Calculated properties

[HSE06] TiCu3Zn4 (P4/mmm), Mn substituting for Cu (site 2 of 3), 1 in 12: density of states within about 0.4 eV of the Fermi level = 0.333 states/eV per atom
[r2SCAN] MgHf2Ga9 (P4/mmm): density of states within about 0.4 eV of the Fermi level = 0.385 states/eV per atom
[vdW-DF2] Zr3NbC2N2 (R-3m), neutral zirconium antisite on the niobium site, 32-atom host supercell: density of states within about 0.4 eV of the Fermi level = 0.319 states/eV per atom
[HSE06] MgY4AuZn2 (R-3m), neutral magnesium monovacancy, 32-atom host supercell: density of states within about 0.4 eV of the Fermi level = 0.621 states/eV per atom
[r2SCAN] Hf2CrN3 (P-3m1), manganese incorporated on the chromium sublattice, 1 out of 8: density of states within about 0.4 eV of the Fermi level = 0.260 states/eV per atom, spin polarisation near the Fermi level = -23.95 %, net spin moment of the cell = 19.38 μB, largest spin moment on one atom = 4.032 μB
[LDA] Mg14ZrAl (Amm2), Cd substituting for Mg (site 7 of 7), 1.79% Cd: density of states within about 0.4 eV of the Fermi level = 0.494 states/eV per atom
[PBEsol] Ba3Co4Ge4 (I-43m), neutral cobalt self-interstitial, 33-atom host supercell: density of states within about 0.4 eV of the Fermi level = 0.793 states/eV per atom
[r²SCAN+D3(BJ)+SOC] Ge4Si5C3 (P3m1), neutral silicon monovacancy (site 2 of 5), 48-atom host supercell: density of states within about 0.4 eV of the Fermi level = 0.163 states/eV per atom
[r2SCAN] UPt5 (F-43m), Au substituting for Pt (6-fold site), 20% Au (remark: doubtful: the cell isn't fully relaxed): density of states within about 0.4 eV of the Fermi level = 1.493 states/eV per atom, spin polarisation near the Fermi level = 79.18 %, net spin moment of the cell = 1.32 μB, largest spin moment on one atom = 1.775 μB
[HSE12] B2 VRu (Pm-3m), scandium incorporated on the vanadium sublattice, 1 out of 16: density of states within about 0.4 eV of the Fermi level = 0.817 states/eV per atom
[r2SCAN] MgCdTe2 (C2/m), neutral magnesium antisite on the cadmium site, 48-atom host supercell (remark: doubtful: the average over energy may be far from the value at the Fermi level itself, and can even change the other way): density of states within about 0.4 eV of the Fermi level = 0.229 states/eV per atom
[r2SCAN] CaScNi2Al4 (Amm2), yttrium incorporated on the calcium sublattice, 1 out of 4: density of states within about 0.4 eV of the Fermi level = 0.455 states/eV per atom
[r2SCAN] Al2C (P6_3/mmc), neutral aluminum antisite on the carbon site, 54-atom host supercell: density of states within about 0.4 eV of the Fermi level = 0.149 states/eV per atom
[r2SCAN] Zr10NiSnSb4 (C2), neutral zirconium monovacancy (15-fold site), 32-atom host supercell: density of states within about 0.4 eV of the Fermi level = 0.839 states/eV per atom
[PBEsol] IrRh3 (Pmmm), neutral Ir vacancy, 32-atom cell: density of states within about 0.4 eV of the Fermi level = 1.230 states/eV per atom
[r2SCAN] Ni5ZnAl2 (Cmmm), neutral nickel monovacancy (site 3 of 3), 32-atom host supercell: density of states within about 0.4 eV of the Fermi level = 0.445 states/eV per atom
[mBEEF] Nb2AlC MAX phase, lanthanum incorporated on the niobium sublattice, 1 out of 16: density of states within about 0.4 eV of the Fermi level = 0.370 states/eV per atom
[SG4] L12 PdCu3 (Pm-3m), Au substituting for Pd, 1 in 8: density of states within about 0.4 eV of the Fermi level = 0.340 states/eV per atom
[r²SCAN+SOC] ZrTe (P-6m2), W substituting for Zr, 1 in 18: density of states within about 0.4 eV of the Fermi level = 0.367 states/eV per atom
[LDA] Cu4PbGeS4Se2 (Cm): density of states within about 0.4 eV of the Fermi level = 0.331 states/eV per atom
[rVV10] Zr3Ir2NiZn2Ga (Cm), Hf substituting for Zr (site 1 of 2), 1 in 9: density of states within about 0.4 eV of the Fermi level = 0.641 states/eV per atom
[HISS] Ti2W2N3 (I4/mmm), neutral tungsten self-interstitial, 35-atom host supercell: density of states within about 0.4 eV of the Fermi level = 0.301 states/eV per atom
[HSE06] Hf3InP (Cmcm): density of states within about 0.4 eV of the Fermi level = 0.493 states/eV per atom
[HSE06] Sr5Pd2In (Fmmm): density of states within about 0.4 eV of the Fermi level = 0.433 states/eV per atom
[HSE06] Sr2Ag (Pnma): density of states within about 0.4 eV of the Fermi level = 0.672 states/eV per atom
[optB86b-vdW] Ta12Os3Ru (I4/mmm): density of states within about 0.4 eV of the Fermi level = 0.519 states/eV per atom, energy of mixing from Ta3Ru and Ta3Os in the P4/mmm structure = -0.868 meV/atom
[r2SCAN] ZrTi6Sn4 (C2/m): density of states within about 0.4 eV of the Fermi level = 0.976 states/eV per atom
[HSE06] HfNb2TiO8 (C2), neutral O vacancy (next to 1 Hf and 2 Nb), 36-atom cell: density of states within about 0.4 eV of the Fermi level = 0.055 states/eV per atom, spin polarisation near the Fermi level = 9.81 %, net spin moment of the cell = 4.497 μB, largest spin moment on one atom = 0.755 μB
[LDA] Zr2PdSi2 (P4/mbm), neutral silicon self-interstitial, 40-atom host supercell: density of states within about 0.4 eV of the Fermi level = 0.384 states/eV per atom
[rVV10] Zr2PdAl3 (R-3m), tantalum incorporated on the zirconium sublattice, 1 out of 8: density of states within about 0.4 eV of the Fermi level = 0.852 states/eV per atom
[PBEsol] ScNi5 (P6/mmm), aluminum incorporated on the nickel sublattice (6-fold site), with 3.33% aluminum: density of states within about 0.4 eV of the Fermi level = 1.110 states/eV per atom, spin polarisation near the Fermi level = -11.31 %, largest spin moment on one atom = 0.180 μB
[r²SCAN+SOC] MgY2Al (P4/mmm), zinc incorporated on the aluminum sublattice, 1 out of 8: density of states within about 0.4 eV of the Fermi level = 0.686 states/eV per atom